Simulation summary

Ni₂B₂O in I4/mmm by DFT-PBE → volume per atom 11.4 Å³ per atom
CoBrCl in Pmm2 by r²SCAN+rVV10 → theoretical density 3.80 g/cm3, atomisation energy per atom 3.40 eV per atom
Li₁₀MgCd₂H₁₆ in R-3m by DFT-r2SCAN → volume per atom 9.4 Å³ per atom
Al2O3: α-Al2O3 with 1 C and 1 H added, and 1 Al and 2 O removed, in charge state +2, structure d49d94 by our DFT code (PBEsol) → energy difference ΔE with respect to the starting configuration -1.56 eV
UPt₃Ge in P4mm by DFT-r2SCAN → volume per atom 18.9 Å³ per atom
Pb₂OS in C2/c by r²SCAN+rVV10 → net magnetization 0.00 μB/atom
KIr3B2 in P6/mmm, (11-20) surface by DFT-r2SCAN → work function φ 3.97 eV
Pd₄P in P-42₁c by DFT-r2SCAN → formation enthalpy -0.42 eV per atom
RbCu₄S₄(01-12) surface in P-3m1 by DFT-PBE → work function φ 3.85 eV
NaGa₂F₇ in C2, element: Na, temperature: 600, vacancies: 2 by PET-MAD, by classical dynamics (remark: an upper limit) → log₁₀ Dtr of Na (or upper bound) at 600 K for a vacancy fraction of 2% on its sublattice (universal-potential MD) -7.03 cm²/s, log₁₀ of the MD-simulated 600 K Na ionic conductivity σ (Na vacancy fraction 2%, universal MLIP, may be an upper limit) -2.63 S/cm
LaEuPd6 in P4/mmm by DFT-r2SCAN → formation enthalpy -0.70 eV per atom
KNa₃WO₅ in P-1 by DFT-r2SCAN → theoretical minimum vertical gap between the valence and conduction bands 3.93 eV
(111)-oriented diamond with surface coverages of ⅓ OH and ⅔ H under an applied strain of −2% by DFT-PBEsol (remark: counted from the hydrogen-terminated face) → induced surface stress Δσs -0.387 N/m
GaAs with 10^18.4 zinc dopant atoms per cubic centimetre, synthesized at 400 °C with the anion share set to 0.6 by HSE (33% exact exchange) with PBEsol spin-orbit shift → acceptor transition level relative to the VBM 0.0236 eV
niobium dioxide bromide in Pbcm by r²SCAN+rVV10 → net magnetization 0.00 μB/atom
Si–35% Ge alloy with aluminum doping of 10^16.7 cm⁻³, grown at 600 °C under a hydrogen partial pressure of 10^−1 bar and post-annealed at 300 °C by VASP (PBEsol with hybrid band edges) → log₁₀(p/cm⁻³) 16.69, dopant supersaturation -0.484 eV
dilithium oxide in Fm-3m by DFT-r2SCAN → formation enthalpy -1.98 eV per atom [experiment: formation enthalpy -143.4 kcal/mol (298 K)]
ZnAl in P4/nmm by DFT-r2SCAN → formation enthalpy 0.02 eV per atom
Sr₃SnSe₄ in I-43m by DFT-HSE06 → theoretical energy gap 2.58 eV
LaIn₂ in Imma by DFT-r2SCAN → net magnetization 0.13 μB/atom
GaSb doped to 10^20.27 cm⁻³ with zinc, grown at 700 °C in 10^−1 bar of hydrogen with the anion chemical potential a fraction 0.7 of the way from the anion-poor to the anion-rich limit, and subsequently annealed at 450 °C by our DFT code (r²SCAN) → log₁₀(p/cm⁻³) 20.27, common logarithm of the compensating charge per cubic centimetre 15.24, base-10 logarithm of the equilibrium solubility in cm⁻³ 20.81, dopant supersaturation -0.439 eV
GaP (dopant: Mg, doping level: 1×10¹³/cm³, strain: +0.4%) by VASP (PBEsol) → binding energy Eb 44.9 meV, √⟨r²⟩ 2.54 nm
CaAl₄(103) surface in I4/mmm by DFT-PBE → work function φ 4.10 eV
cubic cesium strontium chloride by DFT-HSE06 → theoretical energy gap 6.34 eV